{"compound": "Ti3WAl2C2", "space_group": "P3m1", "method": "PBEsol", "K0 [GPa]": 167}